Calculated properties

m-hafnium(IV) oxide, La replacing Hf adjacent to Cu in an interstitial position (La(Hf)–Cu(i)), charge +2, atom: O with 1 Cu at 1.80 Å, 2 Hf at 2.18 to 2.25 Å and 1 La at 2.46 Å, 1.8 Å from the defect; HSE06 ΔSCF on r²SCAN geometries (remark: such values missed their lab check); core-level O 1s binding-energy shift (relative to the same site in the perfect crystal) 1.21 eV; core-level O 1s binding-energy shift (relative to the mean over O's sites in the perfect crystal) 0.95 eV
α-cristobalite SiO2(101) surface with 4.9 single silanol groups per nm², band of the O-H stretch of weakly hydrogen-bonded OH bonded to Si (2 modes per cell) at the reacting site after the step O-SiMe3* + ZrCl4 → O-ZrCl3* + SiMe3Cl (earlier: SiMe3(NMe2) binds at O-H and loses NMe2 as HNMe2), 1.6 nm² per periodic cell; rev-vdW-DF2 (remark: such values missed their lab check in r2SCAN+rVV10; the product may have lower forms); harmonic wavenumber (intensity-weighted mean) 3649 cm-1
alpha-aluminum(III) oxide in R-3c, Ge replacing Al adjacent to Zr replacing Al (Ge(Al)–Zr(Al)), charge -1, spin 1/2, about C3 symmetry, nucleus: Ge with 3 O at 2.00 to 2.01 Å, part of the defect and with the most spin; r²SCAN on HSE06 geometries (remark: the isotropic part lacks core polarization); isotropic ⁷³Ge hyperfine coupling a -197 MHz; axial ⁷³Ge hyperfine coupling b (A∥ = a + 2b) -27.2 MHz
second intermediate in the aqueous cleavage of the Si-Si bond of SiF3-Si(GeH3)3 (a cluster model of SiGe) by OH⁻, 3 further explicit waters, etchant at 1 mol/L, associative path; at this point: adduct; B3LYP-D4/C-PCM; Si-Si distance (bond to the leaving group) 2.420 Å
single Mn atom adsorbed on the Ni(111) surface at a biaxial tensile strain of 1.5%; RPBE; distance to the nearest Ni atom (at its lowest site) 2.41 Å; height above the clean surface's outermost atom (at its lowest site) 1.88 Å; Bader charge (at its lowest site) 0.50 e; magnitude of its Hirshfeld spin moment (at its lowest site) 4.37 μB; energy in the hcp hollow less that in the fcc hollow -0.032 eV
monoclinic zirconium(IV) oxide, La replacing Zr adjacent to Si replacing Zr (La(Zr)–Si(Zr)), charge state -1; r2SCAN meta-GGA; Bader charge of O (mean over 2 atoms 3.6 Å from the defect's centre) -1.34 e; Bader charge of O (one atom 3.8 Å from the defect's centre) -1.29 e; Bader charge of Zr (one atom 3.8 Å from the defect's centre) 2.63 e; Bader charge of O (one atom 3.9 Å from the defect's centre) -1.35 e; Bader charge of O (one atom 4.1 Å from the defect's centre) -1.31 e; Bader charge of Zr (one atom 4.5 Å from the defect's centre) 2.66 e
the reaction ScCl3* → ScCl2* + Cl* on Al/Sc-terminated Al3Sc(111) precovered with 8.6 CH3 per nm², 1.16 nm² cell; r²SCAN+rVV10//rev-vdW-DF2 (remark: the same calculation in rev-vdW-DF2 missed its lab check on clean surfaces' barriers; the layer rearranges into a higher form than its reference, and a lower one may exist; only an estimate, as no saddle converged); activation barrier from the adsorbed reactant 1.62 eV
clean W(110), P atom (in C4H10O2P; bonded to 2 O and C, and to W of the surface) of reacted BuPO3H2 (split into C4H10O2P (on W) and OH (on W)), adsorbed at a surface density of 0.67 × 10¹⁴ per cm²; r²SCAN ΔSCF on r²SCAN+rVV10 geometries (remark: its lab check passed, but had no case like this; other products may be lower); core-level P 2p3/2 binding energy (from the Fermi level, calibrated to one measured line) 131.82 eV
AlN (aluminium nitride), Be replacing Al adjacent to Be replacing Al (Be(Al)–Be(Al)), charge -1, spin 1/2, about Cs symmetry, nucleus: N with 1 Be at 1.71 Å and 3 Al at 1.88 Å, 3.22 Å from the atom with the most spin; HSE06 hybrid DFT; principal ¹⁴N hyperfine value (smallest in size) 0.74 MHz; principal ¹⁴N hyperfine value (middle in size) 0.75 MHz; principal ¹⁴N hyperfine value (largest in size) 4.00 MHz; core-polarization part of the isotropic ¹⁴N hyperfine coupling -0.94 MHz
elementary step HI_ad → H_ad + I_ad on the Ru(0001) surface in the presence of 2.9 coadsorbed PF3 per nm², slab cell with a surface area of 1.02 nm²; RPBE//rev-vdW-DF2 (remark: the saddle is mainly another motion than the bond's breaking); activation barrier from the adsorbed reactant 0.06 eV; reverse activation barrier from the separately adsorbed products 2.16 eV
TS of the ligand exchange SiH2I2(g) + In(CH3)3(g) → SiHI2CH3(g) + InH(CH3)2(g), singlet reaction channel; ωB97X-D3(BJ); Si-H distance (breaking bond) 1.53 Å; Si-H Mayer bond order (breaking bond) 0.69; In-C distance (breaking bond) 2.36 Å; In-C Mayer bond order (breaking bond) 0.44; Si-C distance (forming bond) 2.20 Å; Si-C Mayer bond order (forming bond) 0.68
regular Si–O bond near the interface of a HfO2/SiO2/Si0.75Ge0.25(001) stack (Si0.75Ge0.25 strained to Si), 0.5 Å into the amorphous SiO2 from interface 1, the upper (001) face of Si0.75Ge0.25 against SiO2, total charge 0, reaction: Si-O + HCl → Si-Cl + H-O; r2SCAN meta-GGA (remark: one path at one site in one model; only H's modes are counted, with one too many at the saddle; not checked against measurements); zero-point correction to the forward barrier (with hydrogen) 0.048 eV; zero-point correction to the forward barrier (with deuterium) 0.034 eV; zero-point correction to the reverse barrier (with hydrogen) -0.039 eV; zero-point correction to the reverse barrier (with deuterium) -0.027 eV; zero-point correction to the reaction energy (with hydrogen) 0.086 eV; zero-point correction to the reaction energy (with deuterium) 0.061 eV